Simulation summary

SiH2Cl adsorbed on Ru/Si-terminated CsCl-type RuSi(110) precovered with 6.2 CO per nm² (A = 0.97 nm²) was studied in rev-vdW-DF2, where its adsorbate net charge from Bader charge analysis equals 0.06 e, its work-function difference between the surface with and without the adsorbate equals 0.01 eV and its highest-frequency harmonic mode of the adsorbate equals 2114 cm⁻¹.